Calculated properties

* amorphous Si3N4 with 4.3 NH2 and 4.3 NH per nm², reaction N-H* + Ti(NMe2)4 → N-Ti(NMe2)3* + HNMe2 (Ti(NMe2)4 = tetrakis(dimethylamido)titanium) at a full inhibitor layer of acetic acid (bound by AcOH + NH2* → C2H3O2* + NH3; 4.3 per nm²), 1.16 nm² cell: r2SCAN+rVV10 (remark: one patch of a glass that a learned potential made; the slab has a lower form) net Bader charge of the reacting H atom at the TS 0.50 e, net Bader charge of the reacting Ti atom at the TS 2.11 e
* monoclinic HfO$_2$(001) (aminated, bridging NH$_2$: 3.8 nm⁻², bridging OH: 3.8 nm⁻²), reaction NH2* + aniline → NHPh* + NH3, in-plane cell area 1.06 nm²: r2SCAN+rVV10 (remark: the slab has a lower form) net Bader charge of the reacting H atom at the TS 0.48 e
* TiN(111), with a full layer of O in the places of the next N, and H on one O in three, reaction OH* + EtOH → OEt* + H2O (EtOH = ethanol), 0.93 nm² cell: r2SCAN+rVV10 net Bader charge of the reacting H atom at the TS 0.65 e
* amorphous SiO2 with 4.1 OH per nm², reaction O-H* + SiMe3(OEt) → O-SiMe3* + EtOH (first ligand exchange), 1.45 nm² cell: r2SCAN+rVV10 (remark: one patch of a glass that a learned potential made) net Bader charge of the reacting H atom at the saddle point 0.65 e, net Bader charge of the reacting Si atom at the saddle point 3.03 e